Simulation summary

| compound | symmetry | case | theory | remark | result | experimental value |
|---|---|---|---|---|---|---|
| CuV2Se4 | Fd-3m, no. 227 | - | PBE | - | density of electronic states g(E) within roughly 0.4 eV on either side of the Fermi level 0.766 states/eV per atom; spin polarization ratio near the Fermi energy 85.97 %; maximum spin magnetic moment on a single atom 1.593 μ_B | - |
| Cr3C2N | P-62m, no. 189 | (0001)-plane biaxial strain: +1.6% | PBE | doubtful | density of electronic states g(E) within roughly 0.2 eV on either side of the Fermi level 0.404 states/eV per atom; strain energy Es 8.679 meV per atom; mean in-plane stress σ∥ (positive = tensile) 10.97 GPa | - |
| wurtzite boron phosphide | P63mc, no. 186 | (0001) in-plane biaxial strain of +1%, no out-of-plane cell relaxation | LDA | - | minimum optical phonon frequency ω_min at the Γ point (imaginary modes negative) 216.9 cm^-1 | - |
| PbBiFeTiO6 | Imm2, no. 44 | (001)-plane biaxial strain: +2% | PBEsol | - | electron effective mass m* 1.43 mₑ | - |
| NbSbBr | P3m1, no. 156 | (0001)-plane biaxial strain: -0.5% | WC | - | calculated Eg 0.00 eV | - |
| BN | F-43m | at 3 GPa | HSE06@PBE | - | calculated Eg 5.88 eV | BN (zincblende, F-43m) at ambient pressure: band gap 6.4 eV (300 K, indirect) |
| AlSi2NbO8 | I-4m2, no. 119 | - | PBEsol | - | calculated minimum direct energy gap 3.576 eV | - |
| HfWO5 | Pmn21, no. 31 | - | HSE06@PBE | - | calculated Eg 2.57 eV | - |
| PZT 50/50 | I4mm, no. 107 | (001)-plane biaxial strain: -1.5% | PBEsol | - | strain energy Es 4.062 meV per atom; mean in-plane stress σ∥ (positive = tensile) -2.999 GPa | - |
| fcc aluminum | - | (110)-plane biaxial strain: -1.2% | r2SCAN | - | density of states at the Fermi level 0.377 states/eV per atom; ⟨vF⟩ 14.92 10⁵ m/s | - |
| Lu2ScAlO6 | P4/mmm, no. 123 | - | PBE | - | ΔEf -2.96 eV atom⁻¹ | - |
| Zn2NCl | P3m1, no. 156 | (0001)-plane biaxial strain: +1% | SevenNet-0+D3(BJ) (machine-learned potential) | without LO-TO splitting | maximum zone-center phonon frequency (no LO-TO splitting) 544 cm^-1 | - |